As2Sb2TeSe2 [Pm]; DFT (LDA) (remark: doubtful: it includes the strain energy of another functional's geometry); mixing energy relative to As2Sb2Te3 and As2Sb2Se3 in the R-3m structure: 16.62 meV per atom
ordered As2Sb2Te0.5Se2.5 [#10]; mBEEF (remark: doubtful: it includes the strain energy of another functional's geometry); mixing energy relative to As2Sb2Te3 and As2Sb2Se3 in the R-3m structure: 14.95 meV per atom